Calculated properties

Formula & Space group & Case & Functional & Remark & Result \\
\hline
ZrAl2Si & I4/mmm & - & r2SCAN & - & bulk modulus K 118 GPa \\
monoclinic Sc$_{6}$SbS$_{5}$ & No. 12 & - & r2SCAN+rVV10 & - & volume 18.8 A^3/atom \\
monoclinic AgCd$_{2}$InS$_{4}$ & No. 8 & - & r2SCAN & - & density 4.78 g cm⁻³; energy relative to competing phases 24 meV per atom; cohesion energy 3.06 eV/atom \\
monoclinic Hf$_{4}$NiGe$_{4}$ & No. 12 & - & r2SCAN & - & shear modulus of elasticity 78 GPa; Young's modulus (Y) 199 GPa \\
rhombohedral Sc$_{6}$WO$_{12}$ & No. 148 & - & G₀W₀@r2SCAN, before the exciton & - & computed G₀W₀ quasiparticle gap (excitonic effects neglected) 5.16 eV \\
galena (lead sulfide) & - & hydrogen at an interstitial site & the study of a defect (r2SCAN+rVV10, against HSE06's band edges) & - & defect formation energy for a midgap Fermi level, minimized over the allowed atomic chemical potentials 1.57 eV \\
Sn6Fe6Tb & Cmcm & - & r2SCAN & 4f moments left out; the magnetic order is undecided & max. atomic moment 2.73 μ_B; magnetization 0.00 T; absolute DOS spin polarization at E$_{F}$ 0.00 %; energy change from FM to the most stable non-FM ordering -2 meV per magnetic atom \\
tetragonal Sc$_{5}$ZrCo$_{4}$ & No. 123 & - & r2SCAN & - & bulk modulus K 86 GPa \\